DFT results

orthorhombic perovskite HfSrO3 (Pnma); DFT-PBEsol; hole self-trapping energy by the polaron equations 0.58 eV